Calculated properties

When YbAcON [Pca21, orthorhombic] is calculated with r2SCAN, the mean Bader charge (Yb) is 1.56 e, the mean Bader charge (Ac) is 1.90 e, the mean Bader charge (O) is -1.51 e and the mean Bader charge (N) is -1.95 e.
We ran r2SCAN+rVV10 on Tb6IrBr10 [P-1] and found that its mean Bader charge (Tb) is 1.73 e, its mean Bader charge (Ir) is -2.95 e and its mean Bader charge (Br) is -0.74 e.
When MgSi [Pnma, orthorhombic] is calculated with r2SCAN, the mean Bader charge (Mg) is 1.58 e and the mean Bader charge (Si) is -1.58 e.
When Mn3Ni12In [P4/mmm, tetragonal] is calculated with r2SCAN, the mean Bader charge (Mn) is 0.68 e, the mean Bader charge (Ni) is -0.21 e and the mean Bader charge (In) is 0.53 e.
We ran r2SCAN on Ti2Mn2Ir2GaSi [P-4m2] and found that its mean Bader charge (Ti) is 1.43 e, its mean Bader charge (Mn) is 0.05 e, its mean Bader charge (Ir) is -1.80 e, its mean Bader charge (Ga) is 0.29 e and its mean Bader charge (Si) is 0.34 e.
We ran r2SCAN on Au8InSb4 [P-1, triclinic] and found that its mean Bader charge (Au) is -0.33 e, its mean Bader charge (In) is 0.80 e and its mean Bader charge (Sb) is 0.46 e.
When LaRuGeF [P4/nmm, tetragonal] is calculated with r2SCAN, the mean Bader charge (La) is 1.90 e, the mean Bader charge (Ru) is -0.64 e, the mean Bader charge (Ge) is -0.40 e and the mean Bader charge (F) is -0.86 e.
When Sc2TeS2 [Immm, orthorhombic] is calculated with r2SCAN+rVV10, the mean Bader charge (Sc) is 1.82 e, the mean Bader charge (Te) is -1.10 e and the mean Bader charge (S) is -1.27 e.